Calculated properties

We ran r2SCAN on a Ga atom (neighbours O at 1.80, 1.87 and 1.92 Å; H at 1.58 Å; nearest metal Zn at 2.93 Å; 1.58 Å from the defect) at an O vacancy holding one H (charge 0; as H on metal; the missing O was bonded to 3 In and 1 Ga; nearest metals Ga at 2.2 Å, In at 2.4 Å, In at 2.5 Å, In at 2.6 Å and Zn at 3.1 Å) in amorphous In-Ga-Zn oxide (In:Ga:Zn = 1:2:1) (remark: a learned potential made the glass; it may ionize in a larger cell; this form is never the stable one in HSE06) and found that its net s spin on the atom (in its PAW sphere) is 0.003 electrons, its net p spin on the atom (in its PAW sphere) is 0.008 electrons and its net d spin on the atom (in its PAW sphere) is 0.001 electrons.
When the point defect Ta_Al in α-Al2O3 [#167] (charge +2, atom: O with 3 Al at 1.89 to 2.08 Å and 1 Ta at 1.91 Å, 1.9 Å from the defect) is calculated with r2SCAN ΔSCF (remark: such values missed their lab check), the core-level O 1s binding-energy shift (relative to the perfect crystal) is 1.54 eV, the initial-state part of the O 1s shift (relative to the perfect crystal) is 2.06 eV and the final-state (screening) part of the O 1s shift (relative to the perfect crystal) is -0.52 eV.
We ran HSE06-D3//r2SCAN+rVV10 on SnCl4/Si(100)-p(2×2), clean surface with buckled dimers (coverage 0.85 per nm², reacted: split into SnCl2 (on Si) and 2 × Cl (on Si), 2 Sn-Cl bonds opened) (remark: the same calculation in r2SCAN+rVV10 missed its lab check; other products may be lower) and found that its reactive adsorption energy from the gas (negative if exothermic) is -5.47 eV.
We ran HSE06 on an O vacancy with added 2 H near the interface of amorphous SiO2 on amorphous InGaZnO4 (0.7 Å into the amorphous InGaZnO4 from interface 2) (remark: one site in one model; the passivant doesn't stay bonded at the defect; its depth differs with its charge) and found that its net spin moment (charge state +4) is 0.00 μB.
When the (100) face of RuSi [#221] (outer planes as cut: Ru/Si/Ru/Si at depths of 0.0/1.5/2.9/4.4 Å) is calculated with rev-vdW-DF2 (remark: not checked against measurements), the surface energy (at mid-range chemical potentials) is 3.17 J/m2, the surface energy (Si-poor limit) is 2.91 J/m2 and the surface energy (Si-rich limit) is 3.44 J/m2.
We ran HSE06 on r2SCAN geometries on an O atom (bonded to 1 In and 2 Ga; 3.27 Å from the defect) at an O vacancy (charge +2; the missing O was bonded to 1 In and 2 Ga; nearest metals Ga at 2.4 Å, In at 2.5 Å, Ga at 2.9 Å, Ga at 2.9 Å and Ga at 3.3 Å) in a-In–Ga–Zn–O with cation ratio In:Ga:Zn = 1:4:1 (remark: such values missed their lab check; a learned potential made the glass) and found that its quadrupole coupling C_Q of ¹⁷O is 5.44 MHz.
We ran PBEsol ΔSCF on r2SCAN+rVV10 geometries on a surface Rh atom (bonded to 9 Rh, and to N of the adsorbate; 0.1 Å above the adsorbate-free surface's top heavy atom; one of 2 alike) beside intact adsorbed NH2 on adsorbate-free Rh (111) facet (surface coverage 1.01 nm⁻²) and found that its core-level Rh 3d5/2 binding energy (from the Fermi level, calibrated to one measured line) is 307.12 eV and its core-level Rh 3d5/2 binding-energy shift (relative to the substrate's own line) is -0.10 eV.
When SiH2Cl(a) → SiH2(a) + Cl(a) on the W(110) facet is calculated with harmonic transition-state theory on optB88-vdW//rev-vdW-DF2 (remark: the same calculation in rev-vdW-DF2 missed its lab check on barriers), the log10 of the forward rate constant in s⁻¹ (200 °C) is 9.9, the log10 of the forward rate constant in s⁻¹ (300 °C) is 10.5, the log10 of the forward rate constant in s⁻¹ (400 °C) is 10.8 and the log10 of the backward rate constant in s⁻¹ (300 °C, per site at unit coverages) is 3.3.
When a surface Mg atom (bonded to 5 O, and to Cl of the adsorbate; 0.1 Å above the adsorbate-free surface's top heavy atom; one of 4 alike) beside intact adsorbed ZrCl4 on bare MgO(100) (coverage 0.71 per nm²) is calculated with r2SCAN+rVV10 (remark: a bond of the surface opens), the shortest bond length Mg-O is 1.99 Å, the longest bond length Mg-O is 2.30 Å and the bond length Mg-Cl (to the adsorbate) is 2.73 Å.
When the HF adsorption complex on an amorphous SiO2 surface carrying Si-CH3 groups (4.1 groups/nm²) (molecularly adsorbed at 0.69 per nm²) is calculated with RPA+rSE@PBEsol//r2SCAN+rVV10 (remark: not checked against measurements; one small patch, and a learned potential made the glass), the adsorption energy (negative if bound) is -0.42 eV.
When Al(NMe2)3 adsorbed on TiN(111), with a full layer of NH in the places of the next N (coverage 1.08 per nm², intact) is calculated with rev-vdW-DF2 (remark: an idealized termination), the shortest bond from adsorbate Al to surface N is 1.97 Å.
We ran r2SCAN-D4//ωB97X-D3(BJ) on the Br-loss channel forming GeBr2⁻ in DEA to gaseous GeBr3 (remark: not checked against measurements) and found that its thermochemical threshold energy at 0 K is 0.01 eV.
We ran DD-RSH-CAM on Er on Si's site in Si2ON2 [Cmc21] (remark: the carriers may be the host's own; a charge may not be stable; this method missed its lab check) and found that its highest stable charge is 3 e.
When Lu-doped tetragonal (P42/nmc) ZrO2 with Lu on 12.5% of cation sites and compensating vacancies on 3.12% of O sites (relaxed lattice parameters and positions (zero stress), one Zr28Lu4O62 SQS, no configurational averaging) is calculated with PBEsol (remark: not checked against measurements), the mean optical permittivity is 5.42.
We ran r2SCAN on a free-standing 4.04 nm thick (111) film of NiSi2 [#225] (39 atomic layers, Si termination top and bottom, bulk-truncated d12(Si–Ni) = 0.78 Å) and found that its relaxed interlayer spacing (layers 1 and 2 from the top) is 0.707 Å, its relaxed interlayer spacing (layers 2 and 3 from the top) is 0.692 Å and its relaxed interlayer spacing (layers 3 and 4 from the top) is 1.591 Å.
We ran ωB97M-V/SMD//B3LYP-D4 on the NH3-aided attack of water that breaks the Ge–Ge bond of the Ge cluster model GeH2(GeH3)-GeH3 in the aqueous phase (with 3 extra water molecules treated explicitly, 1 mol L⁻¹ etchant, direct pathway involving no adduct) (remark: this method missed its lab check; ωB97M-V's barriers for Ge and SiGe are far above those from measured etch rates) and found that its gas-phase electronic part of the Gibbs energy barrier at 25 °C is 118.2 kJ/mol, its continuum solvation part of the Gibbs energy barrier at 25 °C is -17.4 kJ/mol, its zero-point part of the Gibbs energy barrier at 25 °C is -8.1 kJ/mol, its thermal enthalpy part of the Gibbs energy barrier at 25 °C is -0.4 kJ/mol and its entropic (-TΔS) part of the Gibbs energy barrier at 25 °C is 52.7 kJ/mol.